* CeHg2F8 (space group I-42m): r²SCAN+rVV10 shear modulus 13 GPa, modulus of elasticity in tension 39 GPa